Computed values

Formula & Symmetry & System & Method & Result & observed \\
\hline
GaNiTi & #189 & spin-unpolarized & DFT (r2SCAN) & crystal density 7.16 g cm⁻³; cohesive energy 4.64 eV atom⁻¹; DOS(E$_{F}$) 0.56 per eV per atom & - \\
Ba$_{2}$RaCl$_{6}$ & #71 & - & hybrid DFT (HSE06) & calculated smallest direct gap 6.86 eV & - \\
gallium niobate (GaNbO$_{4}$) & #30 & - & DFT (r2SCAN) & high-frequency dielectric constant ε$_{∞}$ (r2SCAN) 5.07 & - \\
Bi2OS2 & P4/nmm & - & r2SCAN+rVV10 & heat of formation -0.79 eV atom⁻¹ & - \\
Ag$_{3}$RbSe$_{2}$ & #12 & - & r2SCAN+rVV10 & Debye velocity v$_{D}$ 1.66 km/s; maximum sound velocity over all directions 3.36 km/s; minimum acoustic velocity v$_{min}$ over all propagation directions 1.02 km/s; polycrystalline acoustic impedance 19.1 MRayl; minimum lattice thermal conductivity at 300 K (Cahill model) 0.38 W/m-K & - \\
Cu2Fe2TeS3 & C2 & - & DFT (r2SCAN) & atomic volume 19.8 Å³/atom & - \\
PbAuF8 & C2/m & - & DFT (PBE) & net spin moment 0.00 μB/atom & - \\
clinopyroxene CrNaGe$_{2}$O$_{6}$ & - & - & r2SCAN+U & crystal density 4.59 g cm⁻³; energy above the convex hull of competing phases -6 meV per atom & - \\
ferric molybdate (Fe$_{2}$Mo$_{3}$O$_{12}$) & #6 & - & PBE+U & heat of formation -1.87 eV atom⁻¹ & Fe2Mo3O12 (P21/c): formation enthalpy = -1.79 eV/atom (298 K) \\
Na$_{4}$MgC$_{4}$N$_{4}$ & #107 & - & DFT (r2SCAN) & heat of formation -0.40 eV atom⁻¹ & - \\
hexagonal Ge3K2Zn & P6/mmm & - & DFT (r2SCAN) & heat of formation -0.20 eV atom⁻¹ & - \\
CsAg3Te2 & P-3m1 & - & HSEsol & heat of formation -0.42 eV atom⁻¹ & - \\
TaAuRb$_{2}$S$_{4}$ & #5 & - & r2SCAN+rVV10 & crystal density 4.94 g cm⁻³; cohesive energy 4.41 eV atom⁻¹ & - \\
ilmenite-type MnCoO$_{3}$ & - & start: r²SCAN & spin-polarised G0W0 from r2SCAN (with PBEsol+U's spin-orbit coupling added) & spin–orbit-corrected G₀W₀(r²SCAN) bandgap 1.17 eV; CBM spin splitting (G0W0+SOC, r²SCAN starting point) 0.33 eV; energy of the lowest unoccupied d level above the conduction band minimum (G0W0 on r2SCAN, with SOC) 0.00 eV & - \\
CuCoSrP$_{2}$ & #129 & - & DFT (r2SCAN) & shear modulus μ 43 GPa; Young's modulus (Y) 109 GPa & - \\
Cr$_{3}$B$_{2}$ & #127 & - & DFT (PBE) & net spin moment 0.00 μB/atom & - \\